gas-phase dissociative ionization e⁻ + InEtCl → InCl + C2H5⁺ + 2 e⁻ / r2SCAN-D4//ωB97X-D3(BJ) (remark: not checked against measurements) / thermochemical threshold energy at 0 K: 8.72 eV
gas-phase reaction e + IrH(PF$_3$) → Ir(PF$_3$) + H⁺ + 2e / ωB97M-V//ωB97X-D3(BJ) (remark: not checked against measurements; includes a large, rough spin-orbit shift) / thermochemical threshold energy at 0 K: 16.10 eV
gas-phase dissociative electron attachment e⁻ + Ta(NtBu)(NEt2)3 → Ta(NtBu)(NEt2)2⁻ + NEt2 / r2SCAN-D4//ωB97X-D3(BJ) (remark: not checked against measurements) / thermochemical threshold energy at 0 K: 3.31 eV
gas-phase dissociative electron attachment e⁻ + NMe2 → MeN=CH2 + H⁻, parent molecule: dimethylaminyl radical / ωB97M-V//ωB97X-D3(BJ) (remark: not checked against measurements) / thermochemical threshold energy at 0 K: 0.69 eV